First-principles data

Ba₂SnBi₅ (space group I4mm) was studied in DFT-PBEsol, where its c33 equals 44.05 GPa, its c44 equals 23.29 GPa, its νH equals 0.293, its vL (polycrystal) equals 2.573 km/s, its polycrystalline transverse sound velocity equals 1.392 km/s and its Debye temperature ΘD from the average sound velocity equals 144.7 K. Within DFT-PBEsol, Hf2TaB6 (space group P6/mmm) is found to have a c33 of 454.8 GPa, a c44 of 264.3 GPa, a νH of 0.173, a vL (polycrystal) of 7.148 km/s, a polycrystalline transverse sound velocity of 4.493 km/s and a Debye temperature ΘD from the average sound velocity of 695.1 K.